Simulation summary

Formula  Space group  Case  Theory  Remark  Result
GaRhCaSr  R3m, No. 160  (11-20) slab, 8.5 Å film  r2SCAN  -  mean distance to the nearest neighbour 2.688 Å; distance between the film's outermost nuclei 6.617 Å; shortest distance between two atoms 2.370 Å
Nb2CP MAX phase  -  neutral P vacancy, 32-atom cell  r2SCAN  -  density of states within about 0.4 eV of the Fermi level 0.360 states/eV per atom
Zn8SSe7  P3m1, No. 156  neutral Se vacancy (site 5 of 7), 48-atom cell, from the pure elements  PBEsol  -  formation energy 3.56 eV
Al2Ga5N5P2  Cm, No. 8  -  PET-MAD-S 1.6 (machine-learned potential)  -  bulk modulus 148 GPa
AlIn2P2As  Cm, No. 8  neutral Al vacancy (next to 1 As and 3 P), 36-atom cell  LDA  doubtful  net spin moment of the cell 0.496 μB; largest spin moment on one atom 0.051 μB
Zn3Ga2Si3N8  Cmm2  Sb substituting for Zn (4-fold site), 1 in 6  r2SCAN  -  calculated gap between filled and empty levels 0.000 eV
Ga2VNb3C2  P3m1, No. 156  (11-20) slab, 6.1 Å film  r2SCAN+D3(BJ)  -  work function 3.57 eV
BaLaNiBiO6  Cm  P substituting for Bi, 1 in 4  r2SCAN+rVV10  doubtful: the cells may be in different spin or electronic states, so their differences needn't come from the stated change  substitution energy -5.10 eV